- silver vanadium trioxide (AgVO₃) [C2/c, #15]: HSE06 calculated smallest direct gap 1.90 eV
- Al₂Cs₂O₇Sb₂ [P3̄m1, #164]: HSE06 calculated smallest direct gap 4.82 eV
- AgUF6 [P42/mcm]: HSE06 calculated smallest direct gap 3.64 eV, ρ 6.06 g/cm^3
- KNaS [P4̄3m, #215]: r2SCAN calculated smallest direct gap 2.98 eV
- AlBaHSi [P3m1, #156]: r2SCAN calculated smallest direct gap 1.39 eV
- lead indium tantalate (Pb₂InTaO₆) [Fm3̄m, #225]: HSE06 calculated smallest direct gap 3.74 eV
- AgF₄Mn [P2₁/c, #14]: r²SCAN+rVV10 calculated smallest direct gap 1.25 eV
- CdCuPS₄ [P4̄2c, #112]: HSE06 calculated smallest direct gap 3.29 eV